Computed values

We ran MACE-MPA-0+D3(BJ) (machine-learned potential) on tetragonal Cs2HfBr5I (#107) (under biaxial strain of -2% in the (110) plane) and found that its strain-induced change in total energy is 2.389 meV/atom and its mean in-plane normal stress in the tension-positive convention is -0.511 GPa. When MnGaGe (P4/nmm) (+3.6% biaxial strain in the (001) plane) is calculated with CHGNet 0.3.0 (machine-learned potential) (remark: doubtful: it relaxed to a cell whose proportions differ from the given one's by over 8%), the strain-induced change in total energy is 12.38 meV/atom and the mean in-plane normal stress in the tension-positive convention is 3.747 GPa. When triclinic CaGe2O5 (under biaxial strain of -2.25% in the (001) plane) is calculated with r2SCAN meta-GGA, the strain-induced change in total energy is 10.90 meV/atom and the mean in-plane normal stress in the tension-positive convention is -6.603 GPa. When tetragonal TaTi (#129) (under biaxial strain of -1.5% in the (100) plane) is calculated with SevenNet-l3i5 (machine-learned potential), the strain-induced change in total energy is 1.698 meV/atom and the mean in-plane normal stress in the tension-positive convention is -0.990 GPa. We ran CHGNet 0.3.0 (machine-learned potential) on IrCr2SbO8 (Cmmm) (+1.5% uniaxial strain along [001]) and found that its strain-induced change in total energy is 1.803 meV/atom and its stress along the uniaxial loading direction (positive for tension) is 3.561 GPa. When 36H-SiC (#156) (+4.5% strain along [0001], no Poisson relaxation) is calculated with EDIP (force field), the strain-induced change in total energy is 28.79 meV/atom and the stress along the uniaxial loading direction (positive for tension) is 19.41 GPa. When tetragonal ZrSeS (#115) (+1% strain along [100], no Poisson relaxation) is calculated with r2SCAN meta-GGA, the strain-induced change in total energy is 0.577 meV/atom and the stress along the uniaxial loading direction (positive for tension) is 0.819 GPa. We ran PET-OMat-S+D3(BJ) (machine-learned potential) on SnBiSe3 (R-3) (+1.6% biaxial strain in the (0001) plane) and found that its strain-induced change in total energy is 3.440 meV/atom and its mean in-plane normal stress in the tension-positive convention is 1.133 GPa.